Within LDA, Au2P3TeI2 (Pm) is found to have a density of states N(E) averaged over approximately EF ± 0.4 eV of 0.450 states/eV per atom.
Within PBEsol, the (010) facet of C₂GeSi₂Sn (Cm, no. 8) (d_slab = 3.4 Å) is found to have an E_surf of 0.93 J/m2.
The (101̄0) facet of AlInO₃ (P6₃/mmc, no. 194) (d_slab = 8.5 Å) was studied in LDA (remark: doubtful: it includes the strain energy of another functional's geometry), where its E_surf equals 1.21 J/m2.
Within PBEsol, Zn substituting for B (site 1 of 2) in GaBSb2 (P3m1) (1 in 18) is found to have a cell length a of 3.979 Å, a lattice parameter c of 13.42 Å, a ⟨d⟩ from the doped site to its 4 NNs of 2.563 Å and a relative variation of the volume per atom of 1.065 %.
Within PBEsol, the (11-20) surface of Lu (P63/mmc) (5.3 Å film) (remark: doubtful: it includes the strain energy of another functional's geometry) is found to have an E_surf of 1.25 J/m2.
Within PBE+D3(BJ), indium(II) selenide (R3m, no. 160) is found to have a calculated band gap of 0.32 eV. As measured, it has a band gap of 1.29 eV (γ).
Ni4InSb (P-6m2) was studied in vdW-DF-cx (remark: doubtful: it includes the strain energy of another functional's geometry), where its formation energy from the elements equals 0.01 eV/atom.
The (110) facet of rock-salt zirconium(III) nitride (Fm3̄m, no. 225) (d_slab = 9.6 Å) was studied in PBEsol, where its average nearest-neighbor distance equals 2.200 Å, its height difference between the highest and lowest nuclei in the film equals 7.881 Å and its separation of the closest pair of atoms equals 2.157 Å.
The (112̄0) facet of bismuth arsenide (R3m, no. 160) (d_slab = 16.7 Å) was studied in SCAN (remark: doubtful: it includes the strain energy of another functional's geometry), where its E_surf equals 0.52 J/m2.
Within PBE, a neutral Ge-on-Hf antisite in HfGeO4 (Cmmm) (24-atom cell) is found to have an average outward breathing displacement of the defect's nearest neighbours of -0.104 Å and a largest displacement magnitude among host-lattice atoms of 0.141 Å.
Within r2SCAN, the (010) facet of AlGaInP₃ (Imm2, no. 44) (d_slab = 6.0 Å) is found to have an IP of 5.56 eV.
Cl_O (site 1 of 6) in MgO₆Zn₅ (P3m1, no. 156) (1 out of 24) was studied in PBE, where its ΔE_sub equals 3.11 eV.